N at the Σ7 (21-30)[0001] STGB in hcp Ru, 1.64 solute atoms per nm² by DFT-PBEsol (remark: the same calculation in r2SCAN missed its lab check) => energy change on moving the solute from its most stable bulk Ru site to the most stable segregation site (negative if bound) -1.74 eV